DFT results

With DD-PBE0 on HSE06 geometries, we obtain for a S-on-O substitution (SO) in MgO (charge +3, spin 1/2, about C1 symmetry, nucleus: O with 1 S at 1.69 Å and 4 Mg at 2.08 to 2.30 Å, 1.69 Å from the atom with the most spin) (remark: this charge is never the stable one) an isotropic ¹⁷O hyperfine coupling a of 1.13 MHz, an axial ¹⁷O hyperfine coupling b (A∥ = a + 2b) of -5.61 MHz, a quadrupole coupling eQVzz/h of ¹⁷O of -13.8 MHz and a net spin on the atom (in its Voronoi cell) of 0.013 electrons.
Calculations on subsurface N_i in Pt(111) (the most weakly bound atom of an adsorbed layer of 10.6 N atoms/nm² (5 per cell), with the others left on the surface, most stable site 2.15 to 4.3 Å deep) with r2SCAN+rVV10 on rescaled rev-vdW-DF2 geometries (remark: the same calculation in rev-vdW-DF2 missed its lab check on pure metals; reference state: metastable, as a structure with two adatoms bonded lies lower) yield an energy relative to N on the surface of -0.59 eV.